* Ba2Lu2O5 (space group P4/mmm), biaxially strained by -3% in the (001) plane: MACE-MPA-0 (machine-learned potential) energy difference ΔE with respect to the unstrained lattice 24.53 meV/atom, half-trace of the in-plane stress tensor (compression negative) -7.642 GPa
* Tl2HSBr (space group P21/m), +1% uniaxial strain along [100]: RS-DDH calculated minimum vertical band gap 2.776 eV
* RbGaH4 (space group F-43m), biaxially strained by +1% in the (111) plane: LDA energy difference ΔE with respect to the unstrained lattice 0.241 meV/atom, half-trace of the in-plane stress tensor (compression negative) 0.238 GPa
* ZnCdP4 (space group Pc): r2SCAN+D3(BJ)-ATM (remark: doubtful) hole effective mass (harmonic mean over directions) 0.596 m_0
* Ag2SnH6 (space group P-3m1): RPA@r2SCAN formation energy per atom 0.56 eV per atom
* Ag2Al2Se3S (space group C2): SCAN conduction-band effective mass 0.18 m_0
* HgAl2Se2 (space group C2/m): GW (G₀W₀@PBEsol) calculated band gap 1.90 eV
* InB5P3Sb3 (space group P3m1): HSE06 electronic density of states near the Fermi level (within about 0.4 eV) 0.120 states/eV per atom, elastic stiffness c11 198.4 GPa, elastic stiffness c12 73.17 GPa, elastic stiffness c13 8.12 GPa, elastic stiffness c33 71.89 GPa, elastic stiffness c44 -5.75 GPa
* Rb3NaCuI5 (space group Imm2): LDA+U (remark: doubtful: it includes the strain energy of another functional's geometry) formation energy referenced to the Immm phases of Rb3Na2I5 and Rb3Cu2I5 21.36 meV/atom
* Sc2GeTe (space group P63/mmc): HSE06 volume 23.3 A^3/atom
* Mg3Y3AuSi2 (space group P-62m): r2SCAN formation energy per atom -0.76 eV per atom
* Fe2NiPd (space group Cmmm): PBEsol+DMFT highest long-lived on-site d-electron moment in the paramagnetic (PM) phase 2.460 Bohr magnetons, max. instantaneous d moment 2.716 Bohr magnetons
* La3Ag (space group P4/mmm): LDA electronic density of states near the Fermi level (within about 0.2 eV) 1.449 states/eV per atom, mean carrier speed at the Fermi energy 2.955 10⁵ m/s
* HfCoGe2 (space group P4/nmm): PBEsol lowest q = 0 optical phonon frequency ν_opt (minus sign if imaginary) 97.14 cm-1
* LaTiTaO6 (space group P-31c), biaxially strained by +1% in the (0001) plane: PBEsol calculated minimum vertical band gap 3.532 eV
* Mg2AgGaTe4 (space group I-42m): PBEsol hole effective mass (harmonic mean over directions) 0.293 m_0, shear modulus (VRH average) 13.75 GPa, Young's modulus (Voigt–Reuss–Hill average) 37.15 GPa, elastic stiffness c11 53.29 GPa, elastic stiffness c12 36.43 GPa